1. zinc-blende BN(110) deposited on rhombohedral Ba3W2O9(01-12): r2SCAN+rVV10 with HSE06 band edges valence band offset (BN relative to Ba3W2O9) 0.88 eV, conduction band offset (BN relative to Ba3W2O9) 1.75 eV
2. tetragonal InGaP2(100) [zincblende (110)] deposited on tetragonal InGaAs2(100) [zincblende (110)]: r2SCAN+rVV10 with HSE06 band edges (remark: not checked against measurements) valence band offset (InGaP2 relative to InGaAs2) -0.55 eV, conduction band offset (InGaP2 relative to InGaAs2) 0.68 eV
3. I-42d ZnSiAs2(100) on F-43m AlAs(100), fit 2: HSE06 (remark: not checked against measurements) valence band offset (ZnSiAs2 relative to AlAs) 0.37 eV, conduction band offset (ZnSiAs2 relative to AlAs) 0.08 eV
4. t-HfO2(001) deposited on SiO2(001) [P4_12_12]: r2SCAN+rVV10 with HSE06 band edges valence band offset (HfO2 relative to SiO2) 0.74 eV, conduction band offset (HfO2 relative to SiO2) -0.51 eV
5. palmierite-type Ba3V2O8(0001) deposited on hexagonal InGaO3(0001): r2SCAN+rVV10 with HSE06 band edges valence band offset (Ba3V2O8 relative to InGaO3) 2.96 eV, conduction band offset (Ba3V2O8 relative to InGaO3) 5.01 eV
6. I-42d AgInS2(110) on P-4m2 AlInAs2(112) [zincblende (110)], fit 2: r2SCAN+rVV10 (remark: not checked against measurements) valence band offset (AgInS2 relative to AlInAs2) -0.55 eV, conduction band offset (AgInS2 relative to AlInAs2) -0.89 eV
7. Pnma GdGaO3(001) on R-3m Ba3V2O8(01-12): r2SCAN+rVV10 with HSE06 band edges (remark: 4f levels left out) valence band offset (GdGaO3 relative to Ba3V2O8) 0.71 eV, conduction band offset (GdGaO3 relative to Ba3V2O8) 1.19 eV
8. F-43m SiGe(110) on F-43m AlAs(110): r2SCAN+rVV10 with dielectric-dependent hybrid r2SCAN band edges (remark: not checked against measurements) valence band offset (SiGe relative to AlAs) 1.06 eV, conduction band offset (SiGe relative to AlAs) -0.16 eV